Calculated properties

Calculations on cyclo[CH₂CH₂CH₂CH₂CHCH]* + * → cyclo[CH₂CH₂CH₂CHCHCH]* + H* over Ir(100) with RPBE//rev-vdW-DF2 yield an activation barrier from the adsorbed reactant of 0.37 eV and an energy of the transition state relative to the gas-phase reactant of 0.03 eV.